First-principles data

When CaCu5-type Pt5Sr (+1.2% (10-10) biaxial strain) is calculated with LDA, the density of states N(E) averaged over approximately EF ± 0.2 eV is 0.640 states/eV per atom.
We ran r²SCAN on Ga3NiSc3Ge2 [P-62m, hexagonal] and found that its density of states N(E) averaged over approximately EF ± 0.2 eV is 0.511 states/eV per atom.
We ran BEEF-vdW on SnAu4Pd [C2/m, monoclinic] (+2.25% (010) biaxial strain) and found that its density of states N(E) averaged over approximately EF ± 0.2 eV is 0.365 states/eV per atom.
When Fe3V [Pm-3m, cubic] (uniaxial strain ∥ [111]: +0.5%) is calculated with r2SCAN+SOC (remark: doubtful), the density of states N(E) averaged over approximately EF ± 0.2 eV is 0.863 states/eV per atom, the maximum site-projected spin moment is 2.361 μB and the largest absolute orbital contribution to an atom's magnetic moment is 0.065 μB.
We ran HSE06 on LaCu4Pd [F-43m] and found that its density of states N(E) averaged over approximately EF ± 0.2 eV is 0.515 states/eV per atom, its G_Hill is 35.19 GPa, its modulus of elasticity (Hill average) is 94.53 GPa, its C11 is 152.0 GPa, its C12 is 74.55 GPa and its C44 is 33.01 GPa.
When HgAgSbO4 [I-4, tetragonal] is calculated with LAK, the density of states N(E) averaged over approximately EF ± 0.2 eV is 0.101 states/eV per atom.
When V4MoC4 [I4/m] is calculated with GGA-PBEsol, the density of states N(E) averaged over approximately EF ± 0.2 eV is 0.475 states/eV per atom, the G_Hill is 184.4 GPa, the modulus of elasticity (Hill average) is 452.0 GPa, the C11 is 546.8 GPa, the C12 is 116.2 GPa and the C13 is 131.8 GPa.
We ran LDA on NiGe (nickel monogermanide) [P6_3/mmc, hexagonal] (constrained to the NiSn lattice) and found that its density of states N(E) averaged over approximately EF ± 0.2 eV is 0.622 states/eV per atom, its mean magnitude of the group velocity on the Fermi surface is 5.905 10⁵ m/s and its maximum site-projected spin moment is 0.000 μB.
When HfSTe [P6_3mc, hexagonal] is calculated with rev-vdW-DF2, the density of states N(E) averaged over approximately EF ± 0.2 eV is 0.198 states/eV per atom.
We ran PBEsol+D3(BJ) on Cd3SnSSe3 [R3m, rhombohedral] (under an applied pressure of 1.5 GPa) and found that its density of states N(E) averaged over approximately EF ± 0.2 eV is 0.135 states/eV per atom.
We ran GGA-PBEsol on Mg5Sr [F-43m, cubic] and found that its density of states N(E) averaged over approximately EF ± 0.2 eV is 0.556 states/eV per atom, its intraband plasma frequency ωp (isotropic average) is 5.097 eV and its directionally averaged resistivity–mean free path product is 14.49 10⁻¹⁶ Ω m².
When ScCaSe2 [P4/mmm, tetragonal] is calculated with LDA, the density of states N(E) averaged over approximately EF ± 0.2 eV is 0.393 states/eV per atom and the mean magnitude of the group velocity on the Fermi surface is 5.911 10⁵ m/s.
We ran LDA on ZrHfCo4Si4 [Cmmm, orthorhombic] and found that its density of states N(E) averaged over approximately EF ± 0.2 eV is 0.522 states/eV per atom.
When BaNiSn3 [I4mm] is calculated with HSE06, the density of states N(E) averaged over approximately EF ± 0.2 eV is 0.311 states/eV per atom.
We ran LDA (VWN) on Cu2RuW [I4/mmm, tetragonal] and found that its density of states N(E) averaged over approximately EF ± 0.2 eV is 0.579 states/eV per atom and its mean magnitude of the group velocity on the Fermi surface is 4.885 10⁵ m/s.
When InAu2 [Fd-3m, cubic] is calculated with LDA, the density of states N(E) averaged over approximately EF ± 0.2 eV is 0.427 states/eV per atom.
We ran r²SCAN on NiAs-type niobium(II) sulfide and found that its density of states N(E) averaged over approximately EF ± 0.2 eV is 0.662 states/eV per atom, its mean magnitude of the group velocity on the Fermi surface is 5.525 10⁵ m/s, its intraband plasma frequency ωp (isotropic average) is 6.322 eV, its ωp (basal plane) is 6.445 eV, its Drude ħω_p (c-axis component) is 6.069 eV and its directionally averaged resistivity–mean free path product is 7.888 10⁻¹⁶ Ω m².
When ZrTi2S3Se3 [P3m1] is calculated with HSE06+D3(BJ), the density of states N(E) averaged over approximately EF ± 0.2 eV is 0.097 states/eV per atom.
When Al2GaGe [R3m, rhombohedral] is calculated with LDA (VWN), the density of states N(E) averaged over approximately EF ± 0.2 eV is 0.280 states/eV per atom and the mean magnitude of the group velocity on the Fermi surface is 9.949 10⁵ m/s.
When ZrV2S5Se [Cm] is calculated with r2SCAN+rVV10, the density of states N(E) averaged over approximately EF ± 0.2 eV is 0.363 states/eV per atom, the spin polarization near EF is 80.38 % and the maximum site-projected spin moment is 1.163 μB.
We ran GGA-PBEsol on Ag2LaCd [R-3m, rhombohedral] and found that its density of states N(E) averaged over approximately EF ± 0.2 eV is 0.777 states/eV per atom, its mean magnitude of the group velocity on the Fermi surface is 4.573 10⁵ m/s, its G_Hill is 20.77 GPa, its modulus of elasticity (Hill average) is 56.28 GPa, its C11 is 117.2 GPa and its C12 is 58.12 GPa.
When GaInMg2Ag4 [P4/mmm, tetragonal] is calculated with r2SCAN+SOC, the density of states N(E) averaged over approximately EF ± 0.2 eV is 0.195 states/eV per atom.
When PtZn2SrGe [I4mm, tetragonal] is calculated with HSE06, the density of states N(E) averaged over approximately EF ± 0.2 eV is 0.300 states/eV per atom.
When PtMo2Ta [Ama2, orthorhombic] is calculated with optB88-vdW, the density of states N(E) averaged over approximately EF ± 0.2 eV is 1.067 states/eV per atom.